First-principles data

monoclinic Bi2 Co1 Fe1 O6 in C2/m, no. 12; DFT (PBEsol); density: 9.364 g/cm³; mean distance to the nearest neighbour: 1.973 Å; lattice constant a: 5.547 Å; lattice constant b: 5.319 Å; lattice constant c: 7.558 Å; β of the conventional cell: 90.11 °
trigonal Cd2 Mg1 Te4 Zn1 in P3m1, no. 156; DFT (PBEsol); density: 5.282 g/cm³; mean distance to the nearest neighbour: 2.736 Å; lattice constant a: 4.495 Å; lattice constant c: 14.82 Å; mean distance from the Te site to its 4 nearest neighbours: 2.763 Å
triclinic O2 Ti1 in P1, no. 1; DFT (PBEsol); density: 1.787 g/cm³; mean distance to the nearest neighbour: 1.811 Å; lattice constant a: 5.532 Å; lattice constant b: 8.047 Å; lattice constant c: 8.057 Å; mean distance from the Ti site to its 4 nearest neighbours: 1.812 Å; vs experimental value: O2 Ti1 (rutile, P42/mnm): density 4.26 g/cm³ (white pigment)
orthorhombic ordered Zr0.25Ti0.75Si in Pmm2, no. 25; DFT (PBEsol); density: 4.731 g/cm³
InVO2S2 in Cmmm; DFT (PBE); density: 4.637 g/cm³; mean distance to the nearest neighbour: 2.082 Å; lattice constant a: 6.578 Å; lattice constant b: 8.801 Å; lattice constant c: 3.240 Å; mean distance from the V site to its 2 nearest neighbours: 1.879 Å
2H-WSe2 in P63/mmc, no. 194; PBE+D3(BJ); density: 9.519 g/cm³; mean distance to the nearest neighbour: 2.536 Å; lattice constant a: 3.281 Å; lattice constant c: 12.79 Å; mean distance from the Se site to its 3 nearest neighbours: 2.536 Å; vs experimental value: density 9.2 g/cm³ (hexagonal, 298 K), a = 3.29, c = 12.95 Å (hexagonal)
zinc-blende GaSb in F-43m; DFT (PBE); density: 5.300 g/cm³; mean distance to the nearest neighbour: 2.691 Å; lattice constant a: 6.214 Å; mean distance from the Sb site to its 4 nearest neighbours: 2.691 Å; vs experimental value: density 5.62 g/cm³ (298 K), a = 6.09 Å (cubic, single crystal)
Si-XII; DFT (PBE); density: 2.559 g/cm³; mean distance to the nearest neighbour: 2.365 Å; lattice constant a: 9.447 Å; lattice constant c: 5.659 Å; shortest distance from Si to another atom: 2.360 Å; vs experimental value: Si (cubic, Fd-3m): density 2.328 g/cm³ (300 K)
cubic Pd1 Sc1 Sn1 in F-43m, no. 216; r2SCAN meta-GGA; density: 6.938 g/cm³; mean distance to the nearest neighbour: 2.759 Å; lattice constant a: 6.371 Å; mean distance from the Sc site to its 4 nearest neighbours: 2.759 Å
cubic Nb1 W1 in Pm-3m, no. 221; DFT (PBE); density: 13.54 g/cm³; mean distance to the nearest neighbour: 2.804 Å
Fe2Co3Au3 in P4mm; DFT (PBEsol); density: 13.77 g/cm³; mean distance to the nearest neighbour: 2.510 Å; lattice constant a: 3.825 Å; lattice constant c: 7.246 Å; mean distance from the Au site to its 12 nearest neighbours: 2.755 Å
monoclinic ordered W0.25Mo0.75 in C2/m, no. 12, Immm ordered phase; DFT (PBEsol); density: 12.72 g/cm³; mean distance to the nearest neighbour: 2.711 Å
hexagonal N2 V1 Zr1 in P-6m2, no. 187; DFT (PBE); density: 5.703 g/cm³; mean distance to the nearest neighbour: 2.091 Å; lattice constant a: 3.622 Å; lattice constant c: 4.361 Å; mean distance from the Zr site to its 4 nearest neighbours: 2.114 Å
rhombohedral Bi1 O6 Sc2 Ti1 in R3, no. 146; DFT (PBE); density: 5.780 g/cm³; mean distance to the nearest neighbour: 2.056 Å; lattice constant a: 5.500 Å; lattice constant c: 14.57 Å; mean distance from the Sc site to its 6 nearest neighbours: 2.155 Å
hexagonal Hf1 N1 in P63/mmc, no. 194; DFT (PBEsol); density: 13.57 g/cm³; mean distance to the nearest neighbour: 2.280 Å; lattice constant a: 3.113 Å; lattice constant c: 5.610 Å; mean distance from the Hf site to its 6 nearest neighbours: 2.280 Å; vs experimental value: Hf1 N1 (Fm-3m): density 14 g/cm³ (theoretical density)
WTaS3Te in P3m1; PBE+D3(BJ); density: 8.348 g/cm³; mean distance to the nearest neighbour: 2.491 Å; lattice constant a: 3.311 Å; lattice constant c: 12.33 Å; mean distance from the Ta site to its 6 nearest neighbours: 2.470 Å